F on O's site in amorphous In-Ga-Zn oxide (In:Ga:Zn = 2:1:3), at an O site originally bonded to Zn at 1.98 Å, Zn at 2.02 Å, In at 2.07 Å, In at 2.23 Å, Fermi level at the conduction band minimum, against ½F2 and ½O2 | HSE (remark: a learned potential made the glass; not checked against measurements; one site in one model; includes a lasting rearrangement of the glass) | formation energy in charge state -1: 1.88 eV
one Ag atom on free-standing pristine monolayer 1H-MoS2, at 2% biaxial tension, at the transition state for passing through | r2SCAN+rVV10 | energy penalty for distorting the sheet: 6.41 eV
α-Al2O3 (0001) (hydroxylated, bridging OH: 15.3 nm⁻²), S atom (in CH3O3S; bonded to 3 O and C; accepting 2 H bonds from O) of the adsorbed product of the step OH* + MeSO3H → O3SMe* + H2O, coverage = 0.73/nm2 | HSE06 ΔSCF on r2SCAN+rVV10 geometries (remark: its lab check passed, but had no case like this; the product may have lower forms) | S 2p3/2 binding energy (referenced to the vacuum level of the adsorbate-free surface, calibrated to one measured line): 172.91 eV
the reaction Me-amd* + CH3OH* → HMe-amd* + CH3O* on Rh(111), HMe-amd: N,N'-dimethylacetamidine, Me-amd: N,N'-dimethylacetamidinate | rev-vdW-DF2 | O-H bond length in the transition state (breaking bond): 1.20 Å | d(N–H) at the transition state for the incipient bond: 1.33 Å | magnitude of the imaginary vibrational wavenumber at the saddle point, slab kept rigid: 930 cm^-1 | Bader charge on the adsorbate in the transition state (net): -0.55 e | ZPE difference between transition state and initial state: -0.13 eV
homogeneous gas reaction MoI4 + H → MoI3 + HI (abstraction by H) | PW6B95-D3(BJ)//ωB97X-D3(BJ) (remark: the same calculation in ωB97M-V missed its lab check on transition metals' reaction enthalpies) | heat of reaction ΔH at 298 K: -64.2 kJ mol⁻¹
Cl diffusion in bulk Mo | RPBE (remark: the same calculation in r2SCAN missed its lab check) | migration barrier of the Cl interstitial or interstitialcy: 0.08 eV
acid hydrolysis of the Si-O bond in the silicon oxynitride cluster model Si(OSiH3)2(NH2)-OSiH3 by aqueous H3O⁺, 3 additional explicit water molecules, 1 M etchant, associative mechanism | r2SCAN-D4/SMD//B3LYP-D4 (remark: this method missed its lab check) | Gibbs energy change ΔG for forming the prereaction complex from the separated reactants at 25 °C: 5.2 kJ mol⁻¹ | G(TS1) − G(separated reactants) for Si–O formation at 25 °C: 17.9 kJ mol⁻¹ | free energy of intermediate 1 (adduct) at 25 °C with respect to the separated reactants: 2.1 kJ mol⁻¹ | ΔG of TS2 vs. separated reactants (H transfer, 25 °C): 7.1 kJ mol⁻¹ | ΔG(IM2) relative to isolated reactants (adduct, T = 25 °C): 2.9 kJ mol⁻¹ | Gibbs energy ΔG at 25 °C of the third intermediate (an adduct) referenced to infinitely separated reactants: 13.6 kJ mol⁻¹
*AlBr2 → *AlBr + *Br on Al3Ta(110) (Al-terminated) | harmonic transition-state theory on optB88-vdW//rev-vdW-DF2 (remark: the same calculation in rev-vdW-DF2 missed its lab check on barriers) | log10 k_f(200 °C) in s⁻¹: 6.3 | log10 k_f(300 °C) in s⁻¹: 7.4 | log10 k_f(400 °C) in s⁻¹: 8.1
amorphous oxide with a metal composition of In:Ga:Zn = 4:1:1, In atom (bonded to 6 O; 3.94 Å from the defect) at an O vacancy (charge 0; the missing O was bonded to 3 In and 1 Zn; nearest metals Zn at 1.9 Å, In at 2.0 Å, In at 2.1 Å, In at 2.3 Å and In at 3.7 Å) | LAK on r2SCAN geometries (remark: such values missed their lab check, which had only other elements; a learned potential made the glass; it may ionize in a larger cell) | quadrupole coupling constant C_Q of ¹¹⁵In: -292 MHz
gaseous HfCl3(NHtBu), name: (tert-butylamido)trichlorohafnium | ωB97M-V//ωB97X-D3(BJ) | contribution of hafnium 5d atomic orbitals to the molecular orbital holding the excess electron in the relaxed anion: 59 % | contribution of hafnium 6s atomic orbitals to the molecular orbital holding the excess electron in the relaxed anion: 22 % | contribution of chlorine 3p atomic orbitals to the molecular orbital holding the excess electron in the relaxed anion: 8 % | proportion of the additional electron's orbital in the relaxed negative ion not described by the free atoms' occupied shells: 9 % | excess-electron orbital RMS radius (optimised anion): 1.8 Å
amorphous oxide with a metal composition of In:Ga:Zn = 2:1:1, O atom (bonded to 3 In and 1 Zn at 1.97 to 2.48 Å), non-defective cell, melt-quench realization 4 | HSE06 on r2SCAN geometries (remark: such values missed their lab check; a learned potential made the glass) | oxygen-17 quadrupolar coupling C_Q: -2.80 MHz
single W vacancy in a freestanding 2H-WSe2 monolayer | r2SCAN+rVV10 | thermodynamically stable charge state with the Fermi level at mid-gap: 0.00 e
a-InGaZnO4 (low density, 5.24 g/cc), Zn atom (neighbours O at 1.92, 1.95, 1.95 and 2.20 Å; nearest metal Zn at 2.83 Å), non-defective cell, melt-quench realization 8 | HSE06 ΔSCF on r2SCAN geometries (remark: not checked against measurements; a learned potential made the glass) | core-electron binding energy shift ΔCEBE of Zn 2p from the Zn mean in the defect-free film: -0.13 eV
hcp Ru(11-20) roughened by 0.25 monolayer of its own atoms on random lattice sites, averaged over 2 independent structures, in-plane cell area 80 Å² | r2SCAN + Boltzmann transport (remark: this method missed its lab check) | fraction of drift momentum lost in surface scattering, 1 - p (0 if specular): 0.784 | one surface's contribution to (ρ − ρ_0)d in a thick film, averaged over all current directions: 6.04 μΩ cm nm | resistivity increase due to surface scattering times film thickness, per surface, for thick films carrying current along [0001]: 3.23 μΩ cm nm | resistivity increase due to surface scattering times film thickness, per surface, for thick films carrying current along [1-100]: 8.85 μΩ cm nm
OH-terminated m-ZrO2(-111) (4.5 bridging OH nm⁻²), O atom (bonded to H and C, and to Zr of the surface; donating an H bond to O) of intact adsorbed MeOH, coverage = 0.75/nm2 | HSE06 ΔSCF on r2SCAN+rVV10 geometries (remark: its lab check passed, but had no case like this; a bond of the surface opens) | O 1s binding energy (referenced to the vacuum level of the adsorbate-free surface, calibrated to one measured line): 537.34 eV | O 1s core-level shift with respect to the substrate line: 2.71 eV
transition state for inward diffusion of H at IrAl(110) with mixed Al/Ir termination, the most weakly bound atom of an adsorbed layer of 9.8 H atoms/nm² (5 per cell), with the others left on the surface, between its most stable site up to 2.15 Å deep and that 2.15 to 4.3 Å deep | rev-vdW-DF2 | ν_⊥(H) (lower of two modes perpendicular to the path, fixed host): 1489 cm^-1 | frequency ν of the stiffer of the two H vibrations perpendicular to the diffusion path, host held fixed: 1626 cm^-1
MgO (magnesium oxide) (Fm-3m, #225), decohesion between adjacent (100) planes | r²SCAN (remark: this method missed its lab check; leaves out plastic flow and lattice trapping) | mode I Griffith fracture toughness: 0.85 MPa m^0.5
HfCp2Cl2 adsorbed on bare W(110), associative (non-dissociative) adsorption at 0.88 nm⁻² | vdW-DF2 (remark: at best metastable, as a reacted form is lower in r2SCAN+rVV10) | d_min(Cl_ads-W_surf): 2.66 Å
gaseous ZnHEt, name: ethylhydridozinc | binary-encounter-Bethe (BEB) theory on Hartree-Fock orbitals with an ωB97M-V threshold (remark: not checked against measurements) | electron-impact TICS at 70 eV: 8.99 Å² | electron-impact TICS at 100 eV: 8.79 Å² | electron-impact TICS at 200 eV: 7.19 Å² | electron-impact TICS at 500 eV: 4.48 Å² | electron-impact TICS at 1000 eV: 2.83 Å²
C vacancy near the interface of SiO2 on 4H-SiC(11-20), interface 1, 3.8 Å deep in SiC (4H polytype), site with Si coordination number 4 | HSE (remark: one site in one model; this method missed its lab check) | vertical transition level for charge +1 to 0 above the VBM of 4H-SiC: 2.38 eV | reorganisation energy released in charge state 0 after vertical charge transition from +1: 0.72 eV | vertical transition level for charge 0 to +1 above the VBM of 4H-SiC: 0.90 eV | reorganisation energy released in charge state +1 after vertical charge transition from 0: 0.76 eV | total mass-weighted displacement, +1/0: 2.2 amu^½ Å
Si–O bond cleavage in Si(OH)2F-OSiH3 (SiO2 cluster model) by two HF molecules in aqueous solution, 3 extra explicit H2O, [preassociated etchant] = 1 M, associative mechanism | ωB97M-V/SMD//B3LYP-D4 (remark: this method missed its lab check) | Gibbs energy change ΔG for forming the prereaction complex from the separated reactants at 25 °C: 19.4 kJ mol⁻¹ | Gibbs activation energy ΔG‡ of TS1 measured from the separate reactants (4 H transfers with formation of the Si-F bond, 25 °C): 44.7 kJ mol⁻¹ | free energy of intermediate 1 (adduct) at 25 °C with respect to the separated reactants: 16.7 kJ mol⁻¹ | ΔG(TS2, 2 H transfers) vs. separated reactants at 25 °C: 21.6 kJ mol⁻¹ | ΔG(IM2) relative to isolated reactants (adduct, T = 25 °C): 19.9 kJ mol⁻¹ | ΔG(TS3, Si–O cleavage + H transfer) vs. separated reactants at 25 °C: 46.9 kJ mol⁻¹
beta-Si3N4 (P63/m), S on N's site, in its lowest form at each charge | HSE (remark: a doubtful state; its two charges lie on unlike sites or axes; not checked against measurements) | (-1/-3) charge transition level above the VBM at -1.5% hydrostatic volume change: 4.588 eV | (-1/-3) charge transition level above the VBM at +1.5% hydrostatic volume change: 4.777 eV | Fermi level above E_V at which the stable charge state changes between -1 and -3, with -2% biaxial strain in the (001) plane: 4.100 eV | Fermi level above E_V at which the stable charge state changes between -1 and -3, with +2% biaxial strain in the (001) plane: 5.253 eV | Fermi level above E_V at which the stable charge state changes between -1 and -3, for the lowest-energy defect orientation at -1% strain under uniaxial stress along [100]: 4.601 eV | Fermi level above E_V at which the stable charge state changes between -1 and -3, for the lowest-energy defect orientation at +1% strain under uniaxial stress along [100]: 4.769 eV
gaseous BMe2(OAc), name: (acetato)dimethylborane | ωB97M-V//ωB97X-D3(BJ) | C 2p AO contribution to the ionized MO (vertical ionization): 65 % | B 2p AO contribution to the ionized MO (vertical ionization): 16 % | H 1s AO contribution to the ionized MO (vertical ionization): 10 % | RMS radius of the vertically ionized orbital: 1.8 Å
gaseous V(OEt)4 | ωB97M-V//PBE0-D3(BJ) | multiplicity (2S + 1) of the ground state: 2